Computed values

At the r²SCAN+rVV10 with HSE06 band edges level, As_Al in AlSr3As3 (space group Cmce) (growth conditions giving the lowest defect formation energy) shows a defect formation energy at mid-gap of 1.45 eV. At the DFT-r2SCAN level, the (01-12) surface of 21R-SiC (space group R3m) (ending in C over Si and C) shows an electron work function of 5.03 eV. Experiment gives SiC (hexagonal, P63mc) a work function of 4.4 eV (300 K).